| crystal | space group | case | measured | functional | remark | result |
|---|---|---|---|---|---|---|
| ThMnAl | P4/nmm | - | - | DFT (r2SCAN) | - | E_form -0.24 eV atom⁻¹ |
| Co₂NiGa₂ intermetallic | I4/mmm, no. 139 | double counting: fixed, kelvin: 600 | - | PBEsol+DMFT at 600 K with a fixed double counting | - | share of the density of states projected onto magnetic ions at the poorer gap edge in dynamical mean-field theory (0 if there is no gap or a wide band sets it) 0.0 % |
| BaCd(SO₄)₂ | C2, no. 5 | - | - | hybrid DFT (HSE06) | - | theoretical band gap E_g 6.38 eV |
| Zn₂NiMn₃O₈ (zinc nickel manganese oxide) | C2/m, no. 12 | - | - | DFT (r2SCAN) | - | V/N 10.4 Å³ per atom |
| YNb₄Mn₂Fe₆ intermetallic | P6/mmm, no. 191 | - | - | DFT (r2SCAN) | the magnetic order is undecided | maximum on-site magnetic moment 3.34 Bohr magnetons; spontaneous magnetization 0.00 T; modulus of the electron spin polarization P(E_F) 0.0 %; min(E_non-FM) − E_FM -38 meV per magnetic atom |
| CsPF₆ | R-3m, no. 166 | - | - | hybrid DFT (HSE06) | - | theoretical band gap E_g 10.00 eV |
| BeIn2Te4 | I-4 | - | - | DFT (r2SCAN) | - | E_form -0.46 eV atom⁻¹ |
| Co₂Fe₃VO₈ (cobalt iron vanadium oxide) | C2/m, no. 12 | - | - | r2SCAN+U | - | total magnetic moment per atom 0.21 μB per atom |
| Sc2TiCu2Si3 | Cmcm | - | - | DFT (PBE) | - | V/N 15.6 Å³ per atom |
| YFe₃CoB₄ (yttrium iron cobalt boride) | P2₁/m, no. 11 | - | - | DFT (r2SCAN) | - | compression modulus 193 GPa |
| NpOsPt intermetallic | P3m1, no. 156 | - | - | DFT (PBE) | - | V/N 18.4 Å³ per atom |
| orthorhombic perovskite ScAlO₃ | - | - | - | r2SCANh | - | theoretical band gap E_g 6.22 eV |
| montebrasite (LiAl(PO₄)(OH)) | - | - | - | DD-r2SCANH | - | theoretical band gap E_g 10.36 eV |
| Cu₂ZnSiTe₄ | Pmn2₁, no. 31 | spin-restricted | Cu2ZnSiTe4 (stannite, I-42m): density = 5.77 g/cm³ (300 K, X-ray) | DFT (r2SCAN) | - | ρ 5.71 g/cm³; crystal binding energy relative to isolated atoms 3.10 eV atom⁻¹ |
| GeAs₄Se | P3m1, no. 156 | - | - | r2SCAN+rVV10 | - | V/N 22.6 Å³ per atom |
| HfAuAl intermetallic | P6₃mc, no. 186 | spin-restricted | - | DFT (r2SCAN) | - | V/N 19.6 Å³ per atom |